formula, space group, case, functional, remark, result
"1.3×10²¹ cm⁻³ Be-doped SiC (polytype 4H, P63mc, Si-site dopant fraction 2.78%)", -, "uncharged dopants in a regular array, each on a hexagonal site next to 4 carbon atoms, r2SCAN lattice as before doping, 3m symmetry at the dopant, SOC ignored", r²SCAN, "not checked against measurements; another form is close in energy, and other methods may prefer it", total magnetic moment per dopant 0.47 μ_B; local magnetic moment of Be 0.03 μ_B; magnetic moment on the neighbours of Be 0.19 μ_B
β-Si3N4(0001) with OH and NH coverages of 6.0 and 6.0 nm⁻², -, "etch step (*N)2(*NH)SiF + HF(g) → (*N)2SiF2···*NH2 (HF adding across the Si-N back bond (to *NH), with a neighbouring group of the surface as the proton's relay), 1.50 nm² surface cell", rev-vdW-DF2//r2SCAN+rVV10, "not checked against measurements; the surface is metastable, as it has a lower form", E_ads of the reactant (negative if bound) -0.58 eV
OH-terminated β-Ga2O3(010) with 5.8 terminal and 5.8 bridging hydroxyls per nm², -, "surface O atom (bonded to 2 Ga, and to Ti of the adsorbate; 1.8 Å below the adsorbate-free surface's top heavy atom) beside the adsorbed product of the step O-H* + TiCl4 → O-TiCl3* + HCl, surface coverage 0.73 nm⁻²", r2SCAN on r2SCAN+rVV10 geometries, the product may have lower forms, Bader charge on O in the ground state -1.21 e; q_Bader(O) with the core hole (hole charge included) -0.77 e
(101)-oriented alpha-cristobalite SiO2 with 4.9 Q3 Si-OH surface sites per nm², -, "gain peak (mostly the O-H stretch of hydrogen-bonded OH bonded to Si) in the infrared difference spectrum (after less before, reacting groups only, field normal to the surface, 20 cm-1 line width) of the step O-MoCl4* + N2H4 → O-MoCl3(NHNH2)* + HCl (earlier: MoCl5 binds at O-H and loses Cl as HCl), cell area 1.6 nm²", r2SCAN+rVV10, such values missed their lab check in r2SCAN+rVV10; the product may have lower forms, ν̃_harm 3584 1/cm
transition state of the gas-phase oxidative addition RhCp(CO) + H2S → RhHCp(SH)(CO), -, on the singlet potential energy surface, ωB97X-D3(BJ), -, d(S–H) of the breaking bond 1.39 Å; Mayer bond index of the breaking S···H bond 0.83; forming Rh–S bond length 2.42 Å; Mayer bond index for the forming Rh-S bond 0.55; forming Rh–H bond length 2.07 Å; Mayer bond index for the forming Rh-H bond 0.13
galena (PbS), Fm-3m, interstitial Fe, r2SCAN+rVV10 with HSE06 band edges, a lower state may be missing; a further charge may be stable; this method missed its lab check, lowest stable defect charge state 0.00 e
wurtzite GaN, P63mc, "Fe on Ga's site next to P on N's site, charge -1, spin 2, about Cs symmetry, nucleus: Ga with 4 N at 1.90 to 1.96 Å, 3.22 Å from the atom with the most spin, mean of 2 alike", HSE, -, ⁶⁹Ga quadrupole coupling constant -12.9 MHz; electric field gradient asymmetry parameter 0.42; ∫(ρ↑ − ρ↓) dV over the atom's Voronoi cell 0.007 electrons; atomic s spin population ρs (PAW sphere) 0.002 electrons; Np↑ − Np↓ in the atom's PAW sphere 0.003 electrons; integrated d spin density inside the atomic PAW sphere 0.003 electrons
"H-saturated Ge(100)-(2×1) dimer surface, one H per dimer atom", -, "reaction Ge-H* + WF6 → Ge-F* + WHF5 (ligand's swap with surface hydrogen), 1.28 nm² surface cell", transition-state theory on HSE06-D3(BJ)//r2SCAN+rVV10 with a ωB97M-V cluster correction, not checked against measurements; a higher saddle may lie on the way; the products lie above the transition state, "decadic logarithm of the rate per available site in 1/s, from the gas phase over the barrier, at 1 Torr and 100 °C -8.7; decadic logarithm of the rate per available site in 1/s, from the gas phase over the barrier, at 1 Torr and 200 °C -6.6; decadic logarithm of the rate per available site in 1/s, from the gas phase over the barrier, at 1 Torr and 300 °C -5.2; decadic logarithm of the rate per available site in 1/s, from the gas phase over the barrier, at 1 Torr and 400 °C -4.2; log₁₀ of the first-order rate constant for reaction from the adsorbed state, in s⁻¹, at 100 °C -2.7; log₁₀ of the first-order rate constant for reaction from the adsorbed state, in s⁻¹, at 200 °C 0.3"
interfacial diffusion of O at the Cu(111)/β-Si3N4(0001) coincidence interface, -, "coincidence-site match of 9:1 surface cells, θ = 0°, Si3N4 strain -0.3%, -0.3%", GGA-PBEsol, the same calculation in r2SCAN missed its lab check; an idealized interface, Em of interstitial O along [-101] 2.78 eV; Em of interstitial O along [1-21] 2.78 eV
reaction IrCp(CO)2* → Ir(CO)2* + (Cp)* on Ir(100), -, -, RPBE//rev-vdW-DF2, "an adsorbate's ring lies on the surface, and has nearly left its metal; it probably has a faster way to split", Ea from the adsorbed reactant 0.60 eV
hydroxylated (-111) surface of monoclinic HfO2 with 2.3 terminal OH/nm² and 2.3 bridging OH/nm², -, "band of the antisymmetric Hf-O stretch of O bonded to three Hf and Ru (mixed with the Hf-O stretch of O bonded to two Hf and Ru; the lower in wavenumber of 2 such; 2 modes per cell) at the reacting site after the step O-H* + RuCp2 → O-Ru(C5H5)* + CpH, cell area 1.3 nm²", r2SCAN+rVV10, not checked against measurements; the product may have lower forms, IR intensity per cell with the field normal to the surface 15 km/mol
H2O on N(CH3)2/Mo(321) at a precoverage of 3.6 N(CH3)2/nm², -, surface cell area 1.11 nm², rev-vdW-DF2, -, "d_min(O–Mo), adsorbate O to surface Mo 2.41 Å; d_max(O-H) within the adsorbate 1.00 Å"
"hydroxylated rutile SnO2(110), 4.7 OH_t and 4.7 OH_b per nm²", -, "O atom (in C2H3O2; bonded to C, and to Sn of the surface) of the adsorbed product of the step OH* + AcOH → OAc* + H2O, surface coverage 0.78 nm⁻²", r2SCAN ΔSCF on r2SCAN+rVV10 geometries, "its lab check passed, but had no case like this; the product may have lower forms", "binding energy Eb of the oxygen 1s level with respect to the vacuum level of the surface without adsorbates (calibrated to one measured line) 537.18 eV; O 1s BE shift from the substrate signal 1.18 eV; O 1s CLS in the initial-state approximation, relative to the substrate peak 0.15 eV; relaxation contribution to the O 1s chemical shift with respect to the substrate peak 1.03 eV"
amorphous In-Ga oxide (In:Ga = 2:1), -, "In atom (bonded to 6 O; 2.58 Å from the defect) at an O vacancy (charge +2; the missing O was bonded to 3 In and 1 Ga; nearest metals Ga at 1.8 Å, In at 2.1 Å, In at 2.1 Å, In at 2.6 Å and Ga at 3.8 Å)", HSE06 on r2SCAN geometries, "such values missed their lab check, which had only other elements; a learned potential made the glass; includes a lasting rearrangement of the glass", QCC C_Q for In-115 -78 MHz
tin at the (001) twist boundary (Σ5) of fcc rhodium, -, "substitutional (Rh replaced), solute loading 2.77 atoms per nm²", r2SCAN + Landauer transport, this method missed its lab check on pure metals' clean boundaries; may not be converged, "solute-induced increase in specific grain boundary resistance 0.181 fΩ m²; resistance-area product 0.579 fΩ m²; ⟨R⟩, average electron reflection probability 57.9 %; G/A (Landauer) 1.001 ×10¹⁵ S/m²"
dissociation of adsorbed SiH2I2 into SiH2I* and I* on Si-terminated CoSi2(111) bearing 6.3 CH2CHCH2 per nm², -, surface cell area 1.12 nm², RPBE//rev-vdW-DF2, "the surface itself rearranges; the layer rearranges into a higher form than its reference, and a lower one may exist; the search may have missed a lower arrangement of the layer; a lower path may have been missed; no saddle, and the path may rise further; the top lies below the separated reactants or products", energy of the highest point on the proposed reaction path with respect to the isolated adsorbed products -0.26 eV
the reaction CH3OH* → CH3* + OH* on Ru(10-15) precovered with 2.4 Me-amd per nm², -, "1.69 nm² cell, Me-amd: N,N'-dimethylacetamidinate", rev-vdW-DF2, this method missed its lab check on clean surfaces' barriers; the clean surface was searched harder than the layer; the clean surface's cell may differ in width, "ΔΔE_TS (covered − clean, each vs. gas phase) 0.61 eV"
monoclinic ZrO2, -, "substitutional Al impurity at the Zr site complexed with a substitutional Cl impurity at the O site, charge +1, spin 1/2, on the O site with 3 Zr at a mean 2.09 Å, about C1 symmetry, nucleus: O with 3 Zr at 2.06 to 2.17 Å, 2.65 Å from the atom with the most spin", HSE, "this charge is never the stable one; the sign means little, as η is near 1", ¹⁷O nuclear quadrupole coupling e²Qq/h -0.65 MHz; electric field gradient asymmetry parameter 0.97
"amorphous mixed oxide of indium, gallium and zinc in the atomic proportions 3:1:1", -, "O atom (bonded to 4 In; 3.45 Å from the defect) at an O vacancy (charge 0; the missing O was bonded to 2 In and 2 Zn; nearest metals Zn at 1.4 Å, Zn at 1.5 Å, In at 2.4 Å, In at 2.6 Å and Zn at 3.6 Å)", r²SCAN, not checked against measurements; a learned potential made the glass; with the core hole its sign may differ, "initial-state ΔBE(O 1s) vs. the O mean in the defect-free film 0.66 eV; initial-state contribution to the O 1s binding energy shift, referenced to the same atom with no defect present 0.06 eV"
antipolar orthorhombic (Pbca) ZrO2 with uncompensated vacancies on 1.56% of the O sites, -, "clamped to the polar phase's (111) plane at 0% biaxial strain, in its own lowest orientation, Zr32O63 cell", r²SCAN, not checked against measurements, relative energy (polar Pca2_1 film = 0) -10.7 meV per formula unit
zinc-blende GaP, F-43m, "S on P's site next to Zn on Ga's site, in its lowest form at each charge", DD-r2SCAN, not checked against measurements, "relaxation volume ΔV_rel of the 0 charge state 0.0 Å³; biaxial strain coefficient of the formation energy, (001) plane, tensile strain positive, charge state q = 0 0 meV/%; strain derivative of the defect formation energy for uniaxial stress along [110] (tensile strain positive), charge state 0, minimum over defect orientations -1 meV/%; maximum ∂E_form/∂ε over orientations, uniaxial tension along [110] with lateral relaxation, charge state 0 1 meV/%"
a bilayer of HfSSe (Se-Hf-S from the bottom) on SnS2 in AbC CaB stacking, -, "sites lettered from the bottom, anions in capitals, strained to a common lattice", LDA, not checked against measurements, energy difference ΔE from the AbC AbC configuration 85.33 meV per unit cell; distance from the top atomic plane of the lower layer to the bottom atomic plane of the upper layer 3.574 Å; electrostatic potential step Δφ across the slab (vacuum above minus below) -62.3 mV
"Ni_6/ZnO(10-10) (wurtzite, bare surface)", -, without surface reaction, HSE06+D3(BJ)//r2SCAN+rVV10, the same calculation in r2SCAN+rVV10 missed its lab check, energy difference between heaped or upright and flat-lying structures (former minus latter) 0.56 eV
CaF2 surface with (111) orientation, -, "reaction Ca(NMe2)* + F* → Ca vacancy + CaF(NMe2)(g) at a top Ca atom (originally bonded to 7 F), 1.52 nm² surface cell", RPBE//r2SCAN+rVV10, not checked against measurements, desorption energy of the etching product 3.75 eV
dissociation of surface-bound cyclo[CH(SiH)CHCHCHCH] into cyclo[CH(Si)CHCHCHCH]* and H* on Mo5Si3(110) terminated by Si, -, -, rev-vdW-DF2, not checked against measurements, ΔE of reaction with adsorbates at infinite separation -0.21 eV
Co, #194, "suspended (0001)-oriented film, 1.19 nm in thickness,, slab of 6 atomic layers, ordered H adlayer (9.6 atoms/nm²) on the top surface, 300 K, transport along [1-100]", RPBE on rescaled PBEsol geometries, not checked against measurements, ballistic Landauer conductance per width 16.1 G₀/nm; area-normalized ballistic conductance 1.02 ×10¹⁵ S/m²; specific ballistic conductance (G/A) divided by its bulk value 0.986; electrical conductivity normalized to the bulk value for the same constant relaxation time 0.909; G↑/(G↑ + G↓) in the ballistic limit (↑ = majority spin) 45 %
"antipolar orthorhombic (Pbca) Hf0.5Zr0.5O2 with La on 3.12% of the cation sites, Gd on 3.12% of the cation sites and compensating vacancies on 1.56% of the O sites", -, "stress-free, one quasi-random Hf15Zr15LaGdO63 cell", HSE06 on r2SCAN+rVV10 geometries, not checked against measurements, total energy difference with respect to the polar Pca2_1 polymorph -9.2 meV per formula unit
gaseous SnH3(iPr), -, name: trihydrido(isopropyl)tin, G0W0@ωB97X-D3(BJ)//ωB97X-D3(BJ), not checked against measurements, "binding energy of occupied level 2 counted down from the HOMO, degenerate levels counted once 11.5 eV; binding energy of occupied level 3 counted down from the HOMO, degenerate levels counted once 12.4 eV; binding energy of occupied level 4 counted down from the HOMO, degenerate levels counted once 12.4 eV; binding energy of occupied level 5 counted down from the HOMO, degenerate levels counted once 13.8 eV; binding energy of occupied level 6 counted down from the HOMO, degenerate levels counted once 14.3 eV; binding energy of occupied level 7 counted down from the HOMO, degenerate levels counted once 14.8 eV"
Ga on Ti's site in amorphous Ti38B25N37, -, mean over sites, PBEsol on r2SCAN geometries, not checked against measurements; a learned potential made the glass; some hops end in hardly any well; sites were chosen for an easy hop of the host's atom, "ΔE‡ for the hop into a neighboring Ti vacancy 0.51 eV; vacancy-mechanism activation energy referenced to Ti self-diffusion, ΔEm − Eb with Eb positive for attraction -0.80 eV"
Langmuir–Hinshelwood step HCl* + O* → OH* + Cl* on Al/Ru-terminated RuAl(110), -, -, r2SCAN+rVV10//rev-vdW-DF2, the same calculation in rev-vdW-DF2 missed its lab check; the slab's lower magnetic state isn't used; the top lies below the separated reactants or products, barrier height from the separately adsorbed reactants -0.06 eV
the gas-phase ligand exchange WCl5 + Al(C2H5)3 → W(C2H5)Cl4 + Al(C2H5)2Cl, -, -, collision theory for hard spheres 5 Å across, "not checked against measurements; no saddle was found, and the real rate may be far lower", common logarithm of an upper bound on the second-order rate coefficient in cm³ molecule⁻¹ s⁻¹ at 100 °C in the infinite-pressure limit -9.6; common logarithm of an upper bound on the second-order rate coefficient in cm³ molecule⁻¹ s⁻¹ at 200 °C in the infinite-pressure limit -9.6; common logarithm of an upper bound on the second-order rate coefficient in cm³ molecule⁻¹ s⁻¹ at 300 °C in the infinite-pressure limit -9.5; common logarithm of an upper bound on the second-order rate coefficient in cm³ molecule⁻¹ s⁻¹ at 400 °C in the infinite-pressure limit -9.5
the Pd vacancy on Si-terminated MnP-type PdSi(011), -, "ideal cut, lowest-energy termination", PBEsol + transition-state theory with r2SCAN vibrations, the same calculation in r2SCAN missed its lab check on pure metals' adatoms; its lowest form is Si vacancy plus Si on Pd's site; a lower path may exist; this ideal face wouldn't be stable in equilibrium, "log₁₀(D∥ / cm² s⁻¹) of the defect at 300 °C, parallel to [100] -10.7; log10 of the surface-layer thickness–diffusivity product for mass transport (δD, cm^3 s^-1), 100 °C, along [100], at exact stoichiometry -29.4; log10 of the surface-layer thickness–diffusivity product for mass transport (δD, cm^3 s^-1), 300 °C, along [100], at exact stoichiometry -22.1; log10 of the surface-layer thickness–diffusivity product for mass transport (δD, cm^3 s^-1), 400 °C, along [100], at exact stoichiometry -20.1"